gas-phase reaction Si(CH3)2(N(CH3)2)2 + SiH3NHSiH3 → Si(CH3)2(N(CH3)2)(N(SiH3)2) + HN(CH3)2, second reactant: a molecular model of an imide bridge; surface modeled: silicon nitride / ωB97X-D3(BJ) / entropy of activation at 298 K and 1 bar (singlet pathway, from separated reactants) -227.2 J/(mol K) / change in zero-point energy on going from the free reactants to the singlet transition state 16.6 kJ/mol
gas-phase reaction of CpNi(η³-C3H5) with Si₂H₆ to give CpNiH and CH₂CHCH₂SiH₂SiH₃ / ωB97X-D3(BJ) / transition-state entropy relative to the separated reactants at 298 K and 1 bar for the triplet pathway -164.6 J/(mol K) / ΔZPE‡ relative to separated reactants (triplet path) 4.0 kJ/mol
the gas-phase addition RuOF4 + CH3OH → Ru(CH3O)(OH)F4 / ωB97X-D3(BJ) (remark: spin-contaminated) / transition-state entropy relative to the separated reactants at 298 K and 1 bar for the triplet pathway -145.1 J/(mol K) / ΔZPE‡ relative to separated reactants (triplet path) -10.7 kJ/mol
gas-phase ligand exchange Ti(N(CH3)2)4 + SiH2Cl2 → Ti(N(CH3)2)3Cl + SiH2ClN(CH3)2 / ωB97X-D3(BJ) / entropy of activation at 298 K and 1 bar (singlet pathway, from separated reactants) -225.2 J/(mol K) / change in zero-point energy on going from the free reactants to the singlet transition state 17.6 kJ/mol
gas-phase oxidative addition Rh(MeCp) + NH3 → RhH(MeCp)(NH2) / ωB97X-D3(BJ) / transition-state entropy relative to the separated reactants at 298 K and 1 bar for the triplet pathway -142.5 J/(mol K) / ΔZPE‡ relative to separated reactants (triplet path) -5.7 kJ/mol
the gas-phase ligand exchange SiHCl3 + Al(CH3)3 → SiCl3CH3 + AlH(CH3)2 / ωB97X-D3(BJ) / entropy of activation at 298 K and 1 bar (singlet pathway, from separated reactants) -191.8 J/(mol K) / change in zero-point energy on going from the free reactants to the singlet transition state 10.8 kJ/mol
the gas-phase oxidative addition CoCp(CO) + SiH2Cl2 → Co(SiH2Cl)CpCl(CO) / ωB97X-D3(BJ) / transition-state entropy relative to the separated reactants at 298 K and 1 bar for the triplet pathway -170.8 J/(mol K) / ΔZPE‡ relative to separated reactants (triplet path) 0.6 kJ/mol
the gas-phase reaction Hf(MeCp)2(CH3)2 + HOSiH2OSiH2OH → Hf(OSiH2OSiH2OH)(MeCp)2(CH3) + CH4, second reactant: a molecular model of a pair of neighbouring silanols; surface modeled: silica / ωB97X-D3(BJ) / entropy of activation at 298 K and 1 bar (singlet pathway, from separated reactants) -223.4 J/(mol K) / change in zero-point energy on going from the free reactants to the singlet transition state 4.7 kJ/mol
gas-phase ligand exchange Rh(acac)3 + AlH3 → RhH(acac)2 + AlH2(acac), acac: acetylacetonate / ωB97X-D3(BJ) / entropy of activation at 298 K and 1 bar (singlet pathway, from separated reactants) -141.7 J/(mol K) / change in zero-point energy on going from the free reactants to the singlet transition state 6.4 kJ/mol
the gas-phase protolysis IrF6 + CH3CH(CH3)OH → Ir(CH3CH(CH3)O)F5 + HF / ωB97X-D3(BJ) / activation entropy at 298 K and 1 bar (from separated reactants, quartet path) -135.7 J/(mol K) / zero-point contribution to the activation enthalpy (from separated reactants, quartet path) -7.8 kJ/mol
gas-phase reaction HfI4 + SiH(OSiH3)3 → HfHI3 + SiI(OSiH3)3, second reactant: a molecular model of a hydride; surface modeled: silica / ωB97X-D3(BJ) (remark: another of the model's groups binds in the highest saddle, which may lie too low) / entropy of activation at 298 K and 1 bar (singlet pathway, from separated reactants) -207.5 J/(mol K) / change in zero-point energy on going from the free reactants to the singlet transition state 5.2 kJ/mol
homogeneous gas reaction RuO₄ + SiH₄ → RuO₂(SiH₃O)(OH) (addition route) / ωB97X-D3(BJ) / entropy of activation at 298 K and 1 bar (singlet pathway, from separated reactants) -123.8 J/(mol K) / change in zero-point energy on going from the free reactants to the singlet transition state 1.4 kJ/mol
gas-phase reaction RuO4 + Si(OOH)(OSiH3)3 → RuO3(OOSi(OSiH3)3)(OH), second reactant: a molecular model of a hydroperoxide; surface modeled: silica / ωB97X-D3(BJ) / entropy of activation at 298 K and 1 bar (singlet pathway, from separated reactants) -183.2 J/(mol K) / change in zero-point energy on going from the free reactants to the singlet transition state -5.9 kJ/mol
gas-phase reaction Si(CH3)2(N(CH3)2)2 + Si(OH)(OSiH3)3 → Si(CH3)2(N(CH3)2)(OSi(OSiH3)3) + HN(CH3)2, second reactant: a molecular model of a lone silanol; surface modeled: silica / ωB97X-D3(BJ) / entropy of activation at 298 K and 1 bar (singlet pathway, from separated reactants) -250.3 J/(mol K) / change in zero-point energy on going from the free reactants to the singlet transition state 17.2 kJ/mol
the gas-phase ligand exchange Ir(acac)(cod) + SiH2Cl2 → Ir(cod)Cl + SiH2ClOC(CH3)(CHC(CH3)(O)), acac: acetylacetonate, cod: 1,5-cyclooctadiene / ωB97X-D3(BJ) / entropy of activation at 298 K and 1 bar (singlet pathway, from separated reactants) -188.4 J/(mol K) / change in zero-point energy on going from the free reactants to the singlet transition state 3.4 kJ/mol
reaction CuCl(g) + SiH₂Cl₂(g) → Cu(SiHCl₂)(g) + HCl(g) / ωB97X-D3(BJ) / entropy of activation at 298 K and 1 bar (singlet pathway, from separated reactants) -124.9 J/(mol K) / change in zero-point energy on going from the free reactants to the singlet transition state -6.4 kJ/mol
gas-phase reaction MoO2Br2 + SiF(OSiH3)3 → MoO2BrF + SiBr(OSiH3)3, second reactant: a molecular model of a fluoride; surface modeled: silica / ωB97X-D3(BJ) / entropy of activation at 298 K and 1 bar (singlet pathway, from separated reactants) -220.5 J/(mol K) / change in zero-point energy on going from the free reactants to the singlet transition state 3.7 kJ/mol
the gas-phase silylation SiCl(CH3)3 + Si2H6 → CH3SiCl(CH3)SiH3 + SiH3CH3 / ωB97X-D3(BJ) / entropy of activation at 298 K and 1 bar (singlet pathway, from separated reactants) -187.7 J/(mol K) / change in zero-point energy on going from the free reactants to the singlet transition state 14.2 kJ/mol
reaction Rh(CH₂CHCH₂)₃(g) + SiHCl₃(g) → Rh(CH₂CHCH₂)₂(SiCl₃)(g) + CH₃CHCH₂(g) / ωB97X-D3(BJ) / entropy of activation at 298 K and 1 bar (singlet pathway, from separated reactants) -174.5 J/(mol K) / change in zero-point energy on going from the free reactants to the singlet transition state -0.3 kJ/mol
gas-phase abstraction Ru(cymene)(chd) + OH → Ru(cyclo[C(C(CH3)2)CHCHC(CH3)CHCH])(chd) + H2O, chd: 1,3-cyclohexadiene, cymene: p-cymene / ωB97X-D3(BJ) / entropy of the doublet transition state relative to the separated reactants at 298 K and 1 bar -145.7 J/(mol K) / ΔZPVE from the separated reactants to the doublet TS -3.2 kJ/mol
gas-phase activation of NH₃ by Rh(acac)(CO) to give the oxidative-addition product RhH(acac)(NH₂)(CO), acac: acetylacetonate / ωB97X-D3(BJ) / entropy of activation at 298 K and 1 bar (singlet pathway, from separated reactants) -154.0 J/(mol K) / change in zero-point energy on going from the free reactants to the singlet transition state -1.5 kJ/mol
reaction In(CH₃)₃(g) + SiH₂Cl₂(g) → In(SiHCl₂)(CH₃)₂(g) + CH₄(g) / ωB97X-D3(BJ) / entropy of activation at 298 K and 1 bar (singlet pathway, from separated reactants) -163.4 J/(mol K) / change in zero-point energy on going from the free reactants to the singlet transition state -1.5 kJ/mol
gas-phase reaction Si(OCH3)3(CH2CH2CH3) + cyclo[OSiH2OSiH2] → Si(OCH3)2(CH2CH2CH3)(OSiH2OSiH2OCH3), second reactant: a molecular model of a siloxane ring of two Si; surface modeled: silica / ωB97X-D3(BJ) / entropy of activation at 298 K and 1 bar (singlet pathway, from separated reactants) -207.3 J/(mol K) / change in zero-point energy on going from the free reactants to the singlet transition state 9.4 kJ/mol
gas-phase reaction Ru(EtCp)(dmpd) + SiH(NH2)3 → RuH(dmpd) + Si(NH2)3(cyclo[C(CH2CH3)CHCHCHCH]), second reactant: a molecular model of a hydride on nitride; surface modeled: silicon nitride; dmpd: 2,4-dimethylpentadienyl / ωB97X-D3(BJ) (remark: another of the model's groups binds in the highest saddle, which may lie too low) / entropy of activation at 298 K and 1 bar (singlet pathway, from separated reactants) -221.4 J/(mol K) / change in zero-point energy on going from the free reactants to the singlet transition state 9.0 kJ/mol
homogeneous gas reaction MoOF₄ + H₂ → MoH(OH)F₄ (addition route) / ωB97X-D3(BJ) / entropy of activation at 298 K and 1 bar (singlet pathway, from separated reactants) -108.3 J/(mol K) / change in zero-point energy on going from the free reactants to the singlet transition state 10.7 kJ/mol
gas-phase abstraction Ru(cymene)(tmm) + H → Ru(cyclo[C(C(CH3)2)CHCHC(CH3)CHCH])(tmm) + H2, cymene: p-cymene, tmm: trimethylenemethane / ωB97X-D3(BJ) / entropy of the doublet transition state relative to the separated reactants at 298 K and 1 bar -95.5 J/(mol K) / ΔZPVE from the separated reactants to the doublet TS -7.4 kJ/mol
the gas-phase protolysis SiCl4 + (CH3)3CNH2 → SiCl3NHC(CH3)3 + HCl / ωB97X-D3(BJ) / entropy of activation at 298 K and 1 bar (singlet pathway, from separated reactants) -173.2 J/(mol K) / change in zero-point energy on going from the free reactants to the singlet transition state 4.2 kJ/mol
the gas-phase ligand exchange InCl3 + SiH2Cl2 → InHCl2 + SiHCl3 / ωB97X-D3(BJ) / entropy of activation at 298 K and 1 bar (singlet pathway, from separated reactants) -164.2 J/(mol K) / change in zero-point energy on going from the free reactants to the singlet transition state 3.0 kJ/mol
gas-phase reaction Ru(C6H6) + Si(NH2)4 → RuH(NHSi(NH2)3)(C6H6), second reactant: a molecular model of an amino group; surface modeled: silicon nitride / ωB97X-D3(BJ) (ωB97X-V for some structures) (remark: another of the model's groups binds in the highest saddle, which may lie too low) / transition-state entropy relative to the separated reactants at 298 K and 1 bar for the triplet pathway -137.3 J/(mol K) / ΔZPE‡ relative to separated reactants (triplet path) -10.7 kJ/mol
reaction SiH(CH₃)₃(g) + Si₂H₆(g) → CH₃SiH(CH₃)SiH₃(g) + SiH₃CH₃(g) / ωB97X-D3(BJ) / entropy of activation at 298 K and 1 bar (singlet pathway, from separated reactants) -178.2 J/(mol K) / change in zero-point energy on going from the free reactants to the singlet transition state 9.7 kJ/mol
Rh(CH₂CHCH₂)(CO)₂ + HI → RhH(CH₂CHCH₂)I(CO)₂ (gas phase, oxidative addition) / ωB97X-D3(BJ) / entropy of activation at 298 K and 1 bar (singlet pathway, from separated reactants) -154.0 J/(mol K) / change in zero-point energy on going from the free reactants to the singlet transition state 5.0 kJ/mol
the gas-phase protolysis MoO2I2 + HCl → MoO2ClI + HI / ωB97X-D3(BJ) / entropy of activation at 298 K and 1 bar (singlet pathway, from separated reactants) -142.8 J/(mol K) / change in zero-point energy on going from the free reactants to the singlet transition state -4.2 kJ/mol